Q: What does r2SCAN+rVV10 give for Li3Ba4CuP4 in P63/mmc, hexagonal (gap: HSE06, wavelength: 589, thickness: 500)?
A: The computed Kane energy of the transition across the least direct gap is 0.21 eV.

Task: estimate the DFT (r2SCAN) result for Al2Si2B2O5N2(PO4)(OH) in P1, triclinic (gap: HSE06, wavelength: 589, thickness: 500).
Answer: computed Kane energy of the transition across the least direct gap 0.00 eV

Q: What does DFT (r2SCAN) give for NaLiO in P4/nmm, tetragonal (gap: HSE06, wavelength: 589, thickness: 500)?
A: The computed Kane energy of the transition across the least direct gap is 3.58 eV.

Q: What does DFT (r2SCAN) give for Li5Zn2N3 in R-3m, rhombohedral (gap: HSE06, wavelength: 589, thickness: 500)?
A: The computed Kane energy of the transition across the least direct gap is 0.00 eV.

Task: estimate the r2SCAN+U result for Li2Ni23O24 in P2/m (gap: HSE06, wavelength: 589, thickness: 500).
Answer: computed Kane energy of the transition across the least direct gap 0.00 eV

Q: What does r2SCAN+U give for CoSc2O4 in Fd-3m, cubic (gap: HSE06, wavelength: 589, thickness: 500)?
A: The computed Kane energy of the transition across the least direct gap is 0.00 eV.

Task: estimate the r2SCAN+rVV10 result for Tl4Y7UCl28 in P1, triclinic (gap: HSE06, wavelength: 589, thickness: 500).
Answer: computed Kane energy of the transition across the least direct gap 0.00 eV

Q: What does DFT (r2SCAN) give for FeGaAlSe4 in I-4, tetragonal (gap: HSE06, wavelength: 589, thickness: 500)?
A: The computed Kane energy of the transition across the least direct gap is 0.01 eV.

Task: estimate the DFT (r2SCAN) result for Cs4GeSiAs4 in I222 (gap: HSE06, wavelength: 589, thickness: 500).
Answer: computed Kane energy of the transition across the least direct gap 0.00 eV

Q: What does r2SCAN+rVV10 give for Be3ReO2(OH)N2 in Pm, monoclinic (gap: HSE06, wavelength: 589, thickness: 500)?
A: The computed Kane energy of the transition across the least direct gap is 4.26 eV.

Task: estimate the DFT (r2SCAN) result for Si5C5H2 in P3m1, trigonal (gap: HSE06, wavelength: 589, thickness: 500).
Answer: computed Kane energy of the transition across the least direct gap 0.03 eV

Q: What does r2SCAN+rVV10 give for LaDyO2Cl2 in P4/nmm, tetragonal (gap: HSE06, wavelength: 420, thickness: 500) (remark: 4f levels left out)?
A: The computed Kane energy of the transition across the least direct gap is 0.00 eV.

Q: What does r2SCAN+U give for LiNiVO4 in P4122 (gap: HSE06, wavelength: 589, thickness: 500)?
A: The computed Kane energy of the transition across the least direct gap is 0.41 eV.

Q: What does r2SCAN+rVV10 give for Cu2SiSe3 in Cmc21 (gap: HSE06, wavelength: 589, thickness: 500)?
A: The computed Kane energy of the transition across the least direct gap is 3.11 eV.

Task: estimate the DFT (r2SCAN) result for Gd8Si4O19 in P1, triclinic (gap: HSE06, wavelength: 589, thickness: 500).
Answer: computed Kane energy of the transition across the least direct gap 0.04 eV

Q: What does DFT (r2SCAN) give for wadsleyite (Mg2SiO4) in Imma, orthorhombic (gap: HSE06, wavelength: 589, thickness: 500)?
A: The computed Kane energy of the transition across the least direct gap is 0.72 eV.

Task: estimate the DFT (r2SCAN) result for HfSn3O8 in Pmmm, orthorhombic (gap: HSE06, wavelength: 589, thickness: 500).
Answer: computed Kane energy of the transition across the least direct gap 0.00 eV

Task: estimate the DFT (r2SCAN) result for Hg2Ta2O7 in Fd-3m (gap: HSE06, wavelength: 589, thickness: 500).
Answer: computed Kane energy of the transition across the least direct gap 2.54 eV

Task: estimate the DFT (r2SCAN) result for Ba4Sr4Y4Al3SiO17N2F in Cm, monoclinic (gap: HSE06, wavelength: 589, thickness: 500).
Answer: computed Kane energy of the transition across the least direct gap 0.00 eV